With PBEsol, we obtain for Al2BP2As (P3m1) ((0001) in-plane biaxial strain of +1%) an E(ε) − E(0) of 2.155 meV/atom and a mean in-plane stress σ∥ (positive = tensile) of 1.894 GPa.

Calculations on Sc2Se2Te (Immm) ((100) in-plane biaxial strain of +1.5%) with AM05 yield an E(ε) − E(0) of 3.724 meV/atom and a mean in-plane stress σ∥ (positive = tensile) of 1.488 GPa.

Calculations on Au3In (Pmmn) (+0.75% biaxial strain in the (001) plane) with HSE06 (remark: doubtful) yield an E(ε) − E(0) of 1.026 meV/atom.

With SevenNet-l3i5 (machine-learned potential), we obtain for dolomite-type SrMgC2O6 ((0001) in-plane biaxial strain of +2%) an E(ε) − E(0) of 5.139 meV/atom and a mean in-plane stress σ∥ (positive = tensile) of 3.415 GPa.

Calculations on B2PAs (I-42d) (+0.8% biaxial strain in the (100) plane) with PBEsol yield an E(ε) − E(0) of 1.684 meV/atom and a mean in-plane stress σ∥ (positive = tensile) of 2.722 GPa.

With LDA, we obtain for ScAgSe2 (R3m) (-1.5% uniaxial strain along [0001]) an E(ε) − E(0) of 1.664 meV/atom and a uniaxial stress σ (positive in tension) of -1.569 GPa.

With r2SCAN+rVV10, we obtain for rhombohedral graphite (C) ((0001) in-plane biaxial strain of -2.4%) an E(ε) − E(0) of 43.48 meV/atom and a mean in-plane stress σ∥ (positive = tensile) of -34.91 GPa.

Calculations on In3GaSe2S2 (R3m) (+2% biaxial strain in the (0001) plane, other dimensions held) with r2SCAN+D3(BJ)-ATM yield an E(ε) − E(0) of 6.953 meV/atom and a mean in-plane stress σ∥ (positive = tensile) of 1.981 GPa.

With rVV10, we obtain for GaAlS2Se (Cm) ((100) in-plane biaxial strain of +0.5%) an E(ε) − E(0) of 0.324 meV/atom and a mean in-plane stress σ∥ (positive = tensile) of 0.441 GPa.

Calculations on cotunnite HfO2 (Pnma) (uniaxially strained by -2% along [010]) with r2SCAN yield an E(ε) − E(0) of 3.684 meV/atom and a uniaxial stress σ (positive in tension) of -6.021 GPa.

Calculations on ZrAuAl (F-43m) ((001) in-plane biaxial strain of +1%) with WC yield an E(ε) − E(0) of 2.236 meV/atom and a mean in-plane stress σ∥ (positive = tensile) of 1.863 GPa.

With PET-OMat-S (machine-learned potential), we obtain for SrAlInSnO6 (R3) ((11-20) in-plane biaxial strain of -1%) an E(ε) − E(0) of 1.823 meV/atom and a mean in-plane stress σ∥ (positive = tensile) of -1.959 GPa.